* amorphous SiO2 with an amorphous HfO2 overlayer, Hf atom (bonded to 7 O at 2.06 to 2.33 Å; 3.3 Å into the amorphous HfO2 from the interface) in a stack: HSE06 (remark: one small model of the interface) ground-state Hf partial charge from intrinsic atomic orbitals 1.60 e